CdNi2Cl6, two-dimensional structure, in the unit cell of MnNi2Cl6 | vdW-DF2 | net spin moment 0.44 μB per atom
WSiC2 in No. 156, P3m1-ordered, unlike-pair fraction 12% | rev-vdW-DF2 | density of electronic states g(E) within roughly 0.4 eV on either side of the Fermi level 0.339 states/eV per atom
Sn2VSe6, two-dimensional structure, in-plane ε_xx = ε_yy = +0.75% | LDA | net spin moment 0.08 μB per atom
ScYAl2O6 in No. 44 | GW (G₀W₀@PBE) | calculated band-gap energy 6.13 eV